First-principles data

crystal, symmetry, method, average distance from the N site to its 2 nearest neighbors [Å]
AgCuN2, C2/m, DFT-PBEsol, 1.896